Calculated properties

Compound & Space group & Case & Theory & Remark & Result \\
\hline
pristine Ru(0001) slab & - & band of the skeletal bend at Ru bonded to C and 9 Ru (mixed with the skeletal bend at CH bonded to two C, Pt and Ru; skeletal bend at C bonded to three C and Pt; one mode per cell) at the reacting site after the step Pt(MeCp)Me3 → C9H15Pt* + H* (Pt(MeCp)Me3 dissociates at a C-H bond of the ring's methyl), computational cell 1.0 nm² in area & GGA-PBEsol & such values missed their lab check in r2SCAN+rVV10; the product may have lower forms & harmonic wavenumber 604 cm-1 \\
monoclinic ZrO$_2$ & P2$_1$/c, #14 & N-F pair (N$_\text{O}$–F$_\text{i}$), charge -1, spin 1/2, on the O site with 3 Zr at a mean 2.09 Å, about C1 symmetry, nucleus: Zr with 6 O at 2.07 to 2.35 Å, 1 N at 2.13 Å and 1 F at 2.54 Å, 2.13 Å from the atom with the most spin & r2SCAN on HSE06 geometries & this charge is never the stable one; the isotropic part lacks core polarization; in a test radical the isotropic part was over 25% off the all-electron value & axial ⁹¹Zr hyperfine coupling b (A∥ = a + 2b) -1.96 MHz \\
the reaction Ru(Me-amd)2(CO)2* → Ru(Me-amd)2(CO)* + CO* on Al-terminated RuAl(100) precovered with 1.9 CH3CH(CH2)CH3 per nm² & - & 1.61 nm² cell, Me-amd: N,N'-dimethylacetamidinate & harmonic transition-state theory on RPBE//rev-vdW-DF2 & the saddle has no imaginary mode on a rigid slab; DFT didn't follow the whole path; may be too fast, as any rise to the separated fragments isn't counted & log10 of the reaction probability per collision from the gas (300 °C, if the layer doesn't block it) -20.3 \\
a-Si$_3$N$_4$ with NH$_2$ and NH surface densities of 4.3 and 4.3 nm⁻² & - & band of the Si-N stretch of NH2 bonded to Si (2 modes per cell) at the reacting site after the step N-H* + Hf(NMe2)4 → N-Hf(NMe2)3* + HNMe2, computational cell 1.2 nm² in area & r2SCAN+rVV10 & one small patch, and a learned potential made the glass; the product may have lower forms & mean length of the stretching bonds 1.723 Å; Cartesian force constant between the bond's two atoms (along the bond) 20.7 eV/Å²; share of the named motion in the band 77 % \\
Si$_2$N$_2$O & Cmc2$_1$, #36 & F-vacancy pair (F$_\text{O}$–V$_\text{Si}$), charge state -2, C1 symmetry & HSE06 at r2SCAN's lattice & - & bond length F-Si (at the defect) 1.575 Å \\
NbAl$_3$ & I4/mmm, #139 & D0₂₂, ideal shear in the (110)[1-11] system, relaxed (other stresses zero) & r²SCAN & - & strain normal to the plane (at 1.4% shear strain) 0.0 %; strain normal to the plane (at 3.5% shear strain) 0.0 %; strain normal to the plane (at 7% shear strain) 0.1 %; strain normal to the plane (at 10.5% shear strain) 0.1 %; strain normal to the plane (at 14% shear strain) 0.2 %; strain normal to the plane (at 17.5% shear strain) 0.3 % \\
Al$_{0.5}$Ga$_{0.5}$N(0001) with H covering the rest of the surface & - & reaction NH3(g) + CH3* → NH2* + CH4(g) (exchange with a surface group; the molecule's H atom bonds to the surface group's C atom, and the rest of the molecule stays on the surface) at a surface Ga atom, H on three top atoms in four, a neighbouring Ga bears H, 1.02 nm² cell & RPBE//r2SCAN+rVV10 & not checked against measurements; one random arrangement of the alloy & activation barrier (from the adsorbed state) 1.50 eV; transition-state energy (relative to the separated reactants) -0.11 eV; reverse barrier (from the adsorbed products) 0.66 eV \\
zinc-blende GaAs & F-43m & Au on Ga's site, charge +1, spin 3/2, about C3v symmetry, nucleus: As with 4 Ga at 2.45 to 2.46 Å, 6.21 Å from the atom with the most spin, mean of 3 alike & DD-PBE0 on HSE06 geometries & the ground state is unsure & net spin on the atom (in its Voronoi cell) 0.036 electrons \\
MoP & P-6m2 & interstitial Fe & PBEsol on r2SCAN geometries & - & magnetic moment of Fe 0 μB \\
CuAl$_2$ & I4/mcm, #140 & C16-type, sheared along [001] on the (110) plane, remaining stresses relaxed to zero & GGA-PBEsol & the same calculation in r2SCAN missed its lab check; in r2SCAN an instability sets in before the peak & ideal shear strength (first peak of the true stress) 9.43 GPa \\
CH$_2$CCH(CH$_2$)O(a) → CH$_2$CH(O)CCH(a) + H(a) on the Ir(100) facet & - & - & rev-vdW-DF2 & this method missed its lab check & activation barrier from the adsorbed reactant 0.35 eV \\
N impurity at the bcc W Σ5 (310)[001] symmetric tilt GB & - & boundary loaded with 1.26 solute atoms per nm² & GGA-PBEsol & the same calculation in r2SCAN missed its lab check & segregation energy from its most stable site in bulk W (negative if bound) (most stable site) -2.38 eV \\
monoclinic HfO$_2$ & P2$_1$/c, #14 & interstitial W (W$_\text{i}$), spin state with total moment 0 μB for defect charge +4 and 1 μB for defect charge +3 & DD-r2SCAN & the spin is unsure; a lower electronic state was found; an unsure charge correction; the host also self-traps holes; such values missed their lab check & vertical emission energy if radiative (hole capture at charge +3) 1.72 eV; vertical photoionization energy (hole release from charge +4) 3.76 eV \\
Ru2Al3 & I4/mmm & La migration by the vacancy mechanism, on Ru's site, paired with a vacancy of Ru & PBEsol on r2SCAN geometries & not checked against measurements & solute-vacancy binding energy (positive if they attract) 1.58 eV \\
MgO & Fm-3m & vacancy of Mg, net spin 4 μB at charge +2 and 3 μB at charge +1 & HISS & the spin is unsure & mass-weighted displacement ΔQ between the charge states (+2/+1) 1.60 amu^½ Å; largest displacement of an atom between the charge states (+2/+1) 0.15 Å \\
zinc blende ZnSe & - & Cr replacing Zn (Cr$_\text{Zn}$), spin state with total moment 3 μB for defect charge +1 and 4 μB for defect charge 0 & r²SCAN & such energies were too low in their lab check & vertical emission energy if radiative (electron capture at charge +1) 1.09 eV; vertical photoionization energy (electron release from charge 0) 1.64 eV; vertical emission energy if radiative (hole capture at charge 0) 0.24 eV; vertical photoionization energy (hole release from charge +1) 0.79 eV \\
protonolysis reaction NbI$_5$ + CH$_3$CH(CH$_3$)OH → Nb(CH$_3$CH(CH$_3$)O)I4 + HI in the gas phase & - & - & ωB97X-D3(BJ) & - & reaction entropy at 298 K and 1 bar -26.0 J/(mol K); zero-point contribution to the reaction enthalpy -11.6 kJ/mol \\
amorphous In-Ga-Zn oxide (In:Ga:Zn = 2:1:3) & - & Zn atom (neighbours O at 1.98, 2.02, 2.05 and 2.36 Å; H at 1.72 Å; nearest metal Zn at 2.93 Å; 1.72 Å from the defect) at two interstitial H from a split H2 (charge 0; as one H on metal and a hydroxyl; the metals nearest to either H are Zn at 1.7 Å, Zn at 1.8 Å, Zn at 2.2 Å, In at 2.6 Å and In at 2.8 Å) & HSE06 ΔSCF on r2SCAN geometries & not checked against measurements; a learned potential made the glass & core-level Zn 2p binding-energy shift (relative to its element's mean in the defect-free film) 0.10 eV \\
amorphous multicomponent oxide with In, Ga and Zn cations in a mole ratio of 10:1:1 & - & O atom (bonded to 3 In; 3.09 Å from the defect) at interstitial H (charge -1; as a hydroxyl; nearest metals In at 2.6 Å, In at 2.6 Å, In at 2.7 Å, In at 2.8 Å and In at 3.1 Å) & r²SCAN & such values missed their lab check; a learned potential made the glass; it may ionize in a larger cell; metals trap two of the electrons, and in HSE06 such forms are almost never as stable as charge +1 & quadrupole coupling C_Q of ¹⁷O 4.81 MHz; field-gradient asymmetry η 0.03 \\
wurtzite AlN & - & Hf-N pair (Hf$_\text{Al}$–N$_\text{i}$), charge -2, atom: Al with 5 N at 1.94 to 2.02 Å, 1.9 Å from the defect & HSE06 ΔSCF on r2SCAN geometries & such values missed their lab check, which had only other elements & core-level Al 2p binding-energy shift (relative to the perfect crystal) -1.29 eV \\
elementary step SiH$_3$CH$_3$(ad) → CH$_3$(ad) + SiH$_3$(ad) on HfSi(210) terminated by Si atoms (axis order b < c < a) & - & - & harmonic transition-state theory on r2SCAN+rVV10//rev-vdW-DF2 & the same calculation in rev-vdW-DF2 missed its lab check on barriers & log10 of the forward rate constant in s⁻¹ (200 °C) 0.5; log10 of the forward rate constant in s⁻¹ (300 °C) 2.6; log10 of the forward rate constant in s⁻¹ (400 °C) 4.1; log10 of the backward rate constant in s⁻¹ (300 °C, per site at unit coverages) 7.3; log10 of the reaction probability per collision from the gas (300 °C) -2.5 \\
OH-terminated amorphous InGaZnO$_4$ (6.9 OH nm⁻²) & - & band of the Ga-O stretch of OH bonded to Ga and W (mixed with the antisymmetric W-F stretch of F bonded to W; Ga-F stretch of F bonded to Ga and W; one mode per cell) at the reacting site after the step O-H* + WF6 → O-WF5* + HF, computational cell 1.2 nm² in area & r2SCAN+rVV10 & not checked against measurements; one small patch, and a learned potential made the glass; the product may have lower forms & infrared intensity (per cell, field normal to the surface) 3.1 km/mol \\
pristine (111) facet of Al & - & ordered monolayer of the phosphonic acid C11H26NO3P (R-PO(OH)2 → RPO3H* + ½ H2, R = 11-aminoundecyl), 1-molecule cell, 4.84 molecules/nm² & rev-vdW-DF2 & this kind of calculation missed its lab check; such tilts were far too large & tilt of the tails from the surface normal 35 degrees \\
acetic acid adsorbed on GaN(10-10), with one OH on each top Ga and one H on each top N & - & coverage 1.01 per nm², intact & RPBE-D3//r2SCAN+rVV10 & not checked against measurements & adsorption energy (negative if bound) -0.80 eV \\
Os–Hg pair (neutral atoms, isolated) & - & zero of energy at infinitely separated atoms, lowest electronic state obtained & scalar-relativistic LDA & not checked against measurements & interaction energy (0.45 Å apart) 7953.2 eV; interaction energy (0.5 Å apart) 5523.4 eV; interaction energy (0.6 Å apart) 2842.6 eV; interaction energy (0.7 Å apart) 1578.7 eV; interaction energy (0.8 Å apart) 914.8 eV; interaction energy (0.9 Å apart) 547.0 eV \\
3C polytype of SiC (F-43m) in which oxygen substitutes for 1.56% of the silicon atoms (7.6×10²⁰ dopants per cm³) & - & periodic array of neutral dopants, at the undoped r2SCAN lattice, site symmetry mm2 & r²SCAN & not checked against measurements & mean linear lattice strain if the cell were freed 0.036 %; linear lattice strain per dopant density 0.47 Å³; calculated change in the band gap from the dopants' lattice strain alone 0.001 eV \\
amorphous oxide of In and Zn in the atomic ratio 2:1 & - & O atom (bonded to 3 In and 1 Zn; 3.45 Å from the defect) at interstitial H (charge +1; as a hydroxyl; nearest metals Zn at 2.4 Å, Zn at 2.5 Å, Zn at 2.5 Å, In at 2.8 Å and Zn at 2.9 Å) & LAK on r2SCAN geometries & such values missed their lab check; a learned potential made the glass; the sign means little, as η is near 1 & quadrupole coupling C_Q of ¹⁷O -2.69 MHz \\
amorphous SiO2 with 4.1 F per nm² & - & etch step (*O)SiF3 + *Si-F → *O-*Si + SiF4(g) (SiF4 leaving, with a neighbour's F; once the site has reacted with 2 HF), at the Si that starts bonded to F at 1.56, F at 1.57, F at 1.57 and O at 1.60 Å, whose 1.60 Å bond breaks, 1.45 nm² cell & HSE06-D3(BJ)//r2SCAN+rVV10 with a ωB97M-V cluster correction & not checked against measurements; one patch of a glass that a learned potential made; one site of one small amorphous model; the surface is metastable, as it has a lower form & reaction energy (to the adsorbed products, before desorption) 2.13 eV \\
amorphous multicomponent oxide with In, Ga and Zn cations in a mole ratio of 3:2:1 & - & O atom (bonded to 1 In, 1 Ga and 1 Zn; 3.56 Å from the defect) at an O vacancy (charge 0; the missing O was bonded to 3 In; nearest metals In at 1.9 Å, In at 1.9 Å, In at 2.5 Å, In at 3.0 Å and Ga at 3.4 Å) & LAK on r2SCAN geometries & such values missed their lab check; a learned potential made the glass & quadrupole coupling C_Q of ¹⁷O 5.75 MHz \\
CdF$_2$(111) facet & - & reaction Cd* + 2 F* + Hacac(g) → Cd vacancy + CdF(acac)(g) + HF(g) at a top Cd atom (originally bonded to 7 F), periodic surface cell, 1.50 nm² in area & ωB97M-V//r2SCAN+rVV10 & r2SCAN+rVV10 missed its lab check on which materials etch & overall reaction energy per atom removed 4.28 eV \\
bulk solid phase of ZrO$_2$ & P21/c & etch reaction ZrO2(s) + 4 CH3SH(g) → Zr(SCH3)4(g) + 2 H2O(g) & r2SCAN+rVV10 & - & overall reaction energy per atom removed 3.42 eV \\
substitutional C on an O site near the amorphous HfO$_2$/amorphous InGaZnO$_4$ interface & - & within non-crystalline InGaZnO$_4$, 1.0 Å from interface no. 2 & r²SCAN & one site in one model; one charge is only metastable; the glass itself may hold the carrier; the same calculation in HSE06 missed its lab check & transition level above valence band of amorphous InGaZnO4 (+4/-2) 2.39 eV; transition level above valence band of amorphous InGaZnO4 (0/-1) 2.37 eV; transition level above valence band of amorphous InGaZnO4 (-1/-2) 2.36 eV \\